First-principles data

amorphous oxide with a metal composition of In:Ga:Zn = 3:2:1, O atom (bonded to 3 In at 2.00 to 2.07 Å), defect-free, quenched sample 5
functional: r2SCAN
remark: such values missed their lab check; a learned potential made the glass
¹⁷O quadrupolar coupling constant C_Q: 5.99 MHz
EFG tensor asymmetry: 0.11

amorphous ternary oxide containing indium and gallium in a mole ratio of 2 to 1, O atom (bonded to 3 In and 1 Ga; 3.95 Å from the defect) at interstitial H (charge -1; as a hydroxyl; nearest metals Ga at 2.4 Å, In at 2.5 Å, In at 2.7 Å, In at 2.9 Å and In at 3.0 Å)
functional: r2SCAN
remark: such values missed their lab check; a learned potential made the glass; the structure isn't a minimum in HSE06; it may ionize in a larger cell; metals trap two of the electrons, and in HSE06 such forms are almost never as stable as charge +1
¹⁷O quadrupolar coupling constant C_Q: -2.21 MHz
EFG tensor asymmetry: 0.28

amorphous In-Ga-Zn oxide (In:Ga:Zn = 3:1:1), O atom (of a hydroxyl; neighbours Zn at 2.00 Å (which has 4 O), In at 2.24 Å (5 O), In at 2.52 Å (5 O); H at 0.992 Å; 0.99 Å from the defect) at an O vacancy holding two H (charge +2; as one H on metal and a hydroxyl; the missing O was bonded to 3 In and 1 Zn; nearest metals In at 2.1 Å, In at 2.2 Å, Zn at 2.7 Å, In at 2.7 Å and Zn at 2.9 Å)
functional: LAK on r2SCAN geometries
remark: such values missed their lab check; a learned potential made the glass
¹⁷O quadrupolar coupling constant C_Q: -3.91 MHz
EFG tensor asymmetry: 0.42

amorphous ternary oxide containing indium and zinc in a mole ratio of 1 to 5, O atom (neighbours Zn at 1.95 Å (which has 4 O), Zn at 1.96 Å (4 O), Zn at 2.17 Å (5 O), In at 2.18 Å (6 O); 3.18 Å from the defect) at an O vacancy holding one H (charge +1; as H on metal; the missing O was bonded to 4 Zn; nearest metals Zn at 1.9 Å, Zn at 2.0 Å, Zn at 2.1 Å, Zn at 3.1 Å and Zn at 3.1 Å)
functional: r2SCAN
remark: such values missed their lab check; a learned potential made the glass
¹⁷O quadrupolar coupling constant C_Q: 5.55 MHz
EFG tensor asymmetry: 0.31

amorphous In-Ga-Zn oxide (In:Ga:Zn = 2:1:2), O atom (bonded to 4 In; to 3 In without the defect; 3.16 Å from the defect) at an O vacancy with one H 2.9 Å away (charge -1; as H on metal; the missing O was bonded to 2 Ga and 1 Zn; the metals nearest to the vacant site are In at 2.1 Å, In at 2.1 Å, Zn at 2.2 Å, Zn at 3.3 Å and Ga at 3.4 Å)
functional: HSE06 on r2SCAN geometries
remark: such values missed their lab check; a learned potential made the glass; it may ionize in a larger cell; metals trap two of the electrons, and in HSE06 such forms are almost never as stable as charge +1; includes a lasting rearrangement of the glass
¹⁷O quadrupolar coupling constant C_Q: 3.04 MHz

amorphous oxide with a metal composition of In:Ga:Zn = 2:3:1, O atom (bonded to 2 In and 1 Ga at 1.84 to 2.10 Å), defect-free, quenched sample 6
functional: HSE06 on r2SCAN geometries
remark: such values missed their lab check; a learned potential made the glass
¹⁷O quadrupolar coupling constant C_Q: 5.49 MHz

amorphous ternary oxide containing gallium and zinc in a mole ratio of 1 to 1, O atom (bonded to 2 Ga and 1 Zn at 1.84 to 1.93 Å), defect-free, quenched sample 7
functional: HSE06 on r2SCAN geometries
remark: such values missed their lab check; a learned potential made the glass
¹⁷O quadrupolar coupling constant C_Q: 4.71 MHz

amorphous ternary oxide containing gallium and zinc in a mole ratio of 1 to 2, O atom (bonded to 1 Ga and 3 Zn; 3.64 Å from the defect) at interstitial H (charge -1; as a hydroxyl; nearest metals Zn at 2.4 Å, Zn at 2.5 Å, Ga at 2.6 Å, Zn at 2.7 Å and Ga at 3.2 Å)
functional: r2SCAN
remark: such values missed their lab check; a learned potential made the glass; the structure isn't a minimum in HSE06; metals trap two of the electrons, and in HSE06 such forms are almost never as stable as charge +1; includes a lasting rearrangement of the glass
¹⁷O quadrupolar coupling constant C_Q: 2.98 MHz
EFG tensor asymmetry: 0.85

amorphous ternary oxide containing indium and zinc in a mole ratio of 2 to 1, O atom (bonded to 2 In and 2 Zn at 1.95 to 2.29 Å), defect-free, quenched sample 4
functional: HSE06 on r2SCAN geometries
remark: such values missed their lab check; a learned potential made the glass
¹⁷O quadrupolar coupling constant C_Q: 1.51 MHz

amorphous oxide with a metal composition of In:Ga:Zn = 4:1:1, O atom (bonded to 3 In; 3.30 Å from the defect) at interstitial H (charge +1; as a hydroxyl; nearest metals In at 2.4 Å, In at 2.6 Å, In at 2.7 Å, Ga at 2.8 Å and Ga at 2.8 Å)
functional: HSE06 on r2SCAN geometries
remark: such values missed their lab check; a learned potential made the glass; includes a lasting rearrangement of the glass; the sign means little, as η is near 1
¹⁷O quadrupolar coupling constant C_Q: 6.10 MHz

amorphous In-Ga oxide (In:Ga = 3:1), O atom (bonded to 4 In; 2.67 Å from the defect) (the higher in coupling of 2 such) at an O vacancy holding two H (charge 0; as two H on metals; the missing O was bonded to 3 In and 1 Ga; nearest metals In at 2.1 Å, Ga at 2.2 Å, In at 2.3 Å, In at 2.4 Å and In at 3.3 Å)
functional: r2SCAN
remark: such values missed their lab check; a learned potential made the glass
¹⁷O quadrupolar coupling constant C_Q: 2.62 MHz
EFG tensor asymmetry: 0.69

amorphous ternary oxide containing gallium and zinc in a mole ratio of 1 to 5, O atom (bonded to 3 Zn; to 4 Zn without the defect; 3.25 Å from the defect) at interstitial H (charge +1; as a hydroxyl; nearest metals Zn at 2.4 Å, Ga at 2.5 Å, Zn at 2.6 Å, Zn at 2.6 Å and Zn at 2.8 Å)
functional: r2SCAN
remark: such values missed their lab check; a learned potential made the glass; includes a lasting rearrangement of the glass
¹⁷O quadrupolar coupling constant C_Q: 4.13 MHz
EFG tensor asymmetry: 0.26

Ga2O3 (amorphous), O atom (bonded to 3 Ga; 2.67 Å from the defect) at interstitial H (charge -1; as H on metal; nearest metals Ga at 1.6 Å, Ga at 1.8 Å, Ga at 2.8 Å, Ga at 2.9 Å and Ga at 3.0 Å)
functional: r2SCAN
remark: such values missed their lab check; a learned potential made the glass; usually not the lowest form at this charge
¹⁷O quadrupolar coupling constant C_Q: 3.48 MHz
EFG tensor asymmetry: 0.54

amorphous ternary oxide containing gallium and zinc in a mole ratio of 5 to 1, O atom (bonded to 2 Ga and 1 Zn; 3.20 Å from the defect) at an O vacancy (charge 0; the missing O was bonded to 1 Ga and 2 Zn; nearest metals Ga at 1.5 Å, Zn at 1.6 Å, Zn at 2.5 Å, Ga at 3.2 Å and Ga at 3.5 Å)
functional: HSE06 on r2SCAN geometries
remark: such values missed their lab check; a learned potential made the glass
¹⁷O quadrupolar coupling constant C_Q: 5.94 MHz

amorphous ternary oxide containing indium and zinc in a mole ratio of 1 to 1, O atom (bonded to 2 In and 2 Zn at 1.96 to 2.19 Å), defect-free, quenched sample 7
functional: r2SCAN
remark: such values missed their lab check; a learned potential made the glass
¹⁷O quadrupolar coupling constant C_Q: -2.42 MHz
EFG tensor asymmetry: 0.41

amorphous ternary oxide containing gallium and zinc in a mole ratio of 2 to 1, O atom (bonded to 3 Ga; to 2 Ga and 1 Zn without the defect; 3.85 Å from the defect) at an O vacancy holding one H (charge -1; as H on metal; the missing O was bonded to 2 Ga and 1 Zn; nearest metals Ga at 1.4 Å, Zn at 1.8 Å, Ga at 2.2 Å, Ga at 3.1 Å and Ga at 3.2 Å)
functional: HSE06 on r2SCAN geometries
remark: such values missed their lab check; a learned potential made the glass; metals trap two of the electrons; the sign means little, as η is near 1
¹⁷O quadrupolar coupling constant C_Q: 4.14 MHz

amorphous oxide with a metal composition of In:Ga:Zn = 1:3:6, O atom (bonded to 2 Ga and 2 Zn; 2.96 Å from the defect) at interstitial H (charge +1; as a hydroxyl; nearest metals Zn at 2.3 Å, Zn at 2.4 Å, Zn at 2.5 Å, Zn at 2.6 Å and In at 2.8 Å)
functional: r2SCAN
remark: such values missed their lab check; a learned potential made the glass; includes a lasting rearrangement of the glass
¹⁷O quadrupolar coupling constant C_Q: -2.21 MHz
EFG tensor asymmetry: 0.54

amorphous In-Ga-Zn oxide (In:Ga:Zn = 1:4:1), O atom (bonded to 2 Ga and 1 Zn at 1.88 to 1.97 Å), defect-free, quenched sample 6
functional: HSE06 on r2SCAN geometries
remark: such values missed their lab check; a learned potential made the glass
¹⁷O quadrupolar coupling constant C_Q: 2.57 MHz

In2O3 (amorphous), O atom (bonded to 4 In at 2.05 to 2.36 Å), defect-free, quenched sample 5
functional: r2SCAN
remark: such values missed their lab check; a learned potential made the glass
¹⁷O quadrupolar coupling constant C_Q: 2.62 MHz
EFG tensor asymmetry: 0.22

amorphous ternary oxide containing indium and zinc in a mole ratio of 1 to 2, O atom (bonded to 2 In and 2 Zn; 3.57 Å from the defect) at an O vacancy (charge +2; the missing O was bonded to 5 Zn; nearest metals Zn at 2.0 Å, Zn at 2.1 Å, Zn at 2.1 Å, Zn at 2.5 Å and Zn at 2.5 Å)
functional: LAK on r2SCAN geometries
remark: such values missed their lab check; a learned potential made the glass; includes a lasting rearrangement of the glass
¹⁷O quadrupolar coupling constant C_Q: 3.40 MHz

amorphous ternary oxide containing indium and gallium in a mole ratio of 1 to 2, O atom (bonded to 2 In and 1 Ga; 3.34 Å from the defect) at an O vacancy (charge 0; the missing O was bonded to 2 In and 2 Ga; nearest metals Ga at 1.5 Å, In at 1.8 Å, In at 2.2 Å, Ga at 2.5 Å and Ga at 3.7 Å)
functional: HSE06 on r2SCAN geometries
remark: such values missed their lab check; a learned potential made the glass
¹⁷O quadrupolar coupling constant C_Q: 4.97 MHz

amorphous ternary oxide containing indium and zinc in a mole ratio of 5 to 1, O atom (bonded to 4 In; 3.87 Å from the defect) at interstitial H (charge -1; as H on metal; nearest metals Zn at 1.7 Å, In at 1.9 Å, In at 2.3 Å, In at 3.1 Å and In at 3.4 Å)
functional: LAK on r2SCAN geometries
remark: such values missed their lab check; a learned potential made the glass; usually not the lowest form at this charge
¹⁷O quadrupolar coupling constant C_Q: 1.94 MHz

amorphous oxide with a metal composition of In:Ga:Zn = 2:1:3, O atom (bonded to 1 Ga and 2 Zn at 1.81 to 1.98 Å), defect-free, quenched sample 7
functional: r2SCAN
remark: such values missed their lab check; a learned potential made the glass
¹⁷O quadrupolar coupling constant C_Q: 3.24 MHz
EFG tensor asymmetry: 0.39

amorphous In-Ga-Zn oxide (In:Ga:Zn = 10:1:1), O atom (bonded to 4 In; 3.11 Å from the defect) at interstitial H (charge -1; as H on metal; nearest metals In at 1.8 Å, Zn at 2.2 Å, In at 2.8 Å, In at 3.2 Å and In at 3.2 Å)
functional: HSE06 on r2SCAN geometries
remark: such values missed their lab check; a learned potential made the glass; usually not the lowest form at this charge; includes a lasting rearrangement of the glass
¹⁷O quadrupolar coupling constant C_Q: 1.55 MHz